First-principles data

clean Co(0001) surface, reaction HfCp2Cl2 → C10H9Cl2Hf* + H* (by C-H scission; HfCp2Cl2 = dichlorobis(cyclopentadienyl)hafnium), 0.84 nm² cell; RPBE//r2SCAN+rVV10 (remark: r2SCAN+rVV10 missed its lab check on barriers; crowded by its periodic images; the adsorbed molecule has a nearly broken bond); activation barrier (from the adsorbed state) 0.41 eV
clean TiC (100) facet, tetrakis(dimethylamido)hafnium adsorbed, 1.21 nm² cell, gas at 10 Pa; transition-state theory on optB88-vdW//r2SCAN+rVV10 (remark: not checked against measurements); log10 of the equilibrium fractional coverage by the intact molecule, ignoring reactions (250 °C) 0.0